{"compound": "ScCo4In", "space_group": "F-43m", "system": "(110) surface", "method": "r2SCAN", "surface energy [J/m2]": 1.9}
{"compound": "Ag2In2TeSe3", "space_group": "C2", "system": "(210) surface", "method": "r2SCAN+rVV10", "surface energy [J/m2]": 0.5}
{"compound": "HfZrGa6", "space_group": "I4mm, no. 107", "system": "(001) slab", "method": "PBEsol", "surface energy [J/m2]": 1.4}
{"compound": "hexagonal TaSi2", "system": "(10-12) slab", "method": "r2SCAN+rVV10", "surface energy [J/m2]": 2.5}
{"compound": "Cs5TlSc2(BO3)4", "space_group": "P-3m1, no. 164", "system": "(0001) slab", "method": "r2SCAN", "surface energy [J/m2]": 0.2}
{"compound": "CuAlS2", "space_group": "Pna2_1, no. 33", "system": "(011) slab", "method": "r2SCAN", "surface energy [J/m2]": 0.6}
{"compound": "Ca2Mg2Cu6Zn9", "space_group": "R-3m, no. 166", "system": "(01-12) slab", "method": "r2SCAN", "remark": "perhaps lowered by a distortion", "surface energy [J/m2]": 1.1}
{"compound": "Mg2IrSn", "space_group": "P63/mmc", "system": "(10-10) surface", "method": "r2SCAN", "surface energy [J/m2]": 1.2}
{"compound": "Cs3SbTe4", "space_group": "Pnma", "system": "(021) surface", "method": "r2SCAN+rVV10", "surface energy [J/m2]": 0.3}
{"compound": "CClF3", "space_group": "R3m, no. 160", "system": "(12-32) slab", "method": "r2SCAN+rVV10", "surface energy [J/m2]": 0.1}
{"compound": "Y3Th6N8", "space_group": "P-31m, no. 162", "system": "(2-1-12) slab", "method": "r2SCAN", "surface energy [J/m2]": 1.1}
{"compound": "LuZr2NbO8", "space_group": "C2, no. 5", "system": "(20-1) slab", "method": "r2SCAN", "surface energy [J/m2]": 1.6}